Computed values

We ran DFT-HSE06 on C7H5CuN4S [P21/c, monoclinic] and found that its theoretical layer band gap is 2.54 eV. When Mg_Ga in Bi3GaS6 [Cmc21, orthorhombic] (defect formation energy minimized over growth conditions) is calculated with r2SCAN+rVV10 with HSE06 band edges, the formation energy with Fermi level in mid gap is 0.83 eV.